{"compound": "PtTlSb", "space_group": "F-43m", "method": "r2SCAN+rVV10", "shear elastic modulus [GPa]": 18, "E [GPa]": 52}
{"compound": "ScMgHf14C8N8", "space_group": "Pm", "method": "r²SCAN", "shear elastic modulus [GPa]": 196, "E [GPa]": 467}
{"compound": "Rb2BeO2", "space_group": "P21/c", "method": "r²SCAN", "shear elastic modulus [GPa]": 10, "E [GPa]": 29}
{"compound": "Pd2PtCu4", "space_group": "R-3m", "method": "r²SCAN", "shear elastic modulus [GPa]": 69, "E [GPa]": 184}
{"compound": "Fe35Ga2Al7Si26", "space_group": "R-3", "method": "r²SCAN", "shear elastic modulus [GPa]": 162, "E [GPa]": 402}
{"compound": "CaYSi2Te6", "space_group": "R3", "method": "r2SCAN+rVV10", "shear elastic modulus [GPa]": 8, "E [GPa]": 22}
{"compound": "Fe3CuAl4", "space_group": "P1", "method": "r²SCAN", "shear elastic modulus [GPa]": 51, "E [GPa]": 134}
{"compound": "ZnGeP2 (zinc germanium diphosphide)", "space_group": "P-4m2", "method": "r²SCAN", "shear elastic modulus [GPa]": 55, "E [GPa]": 136}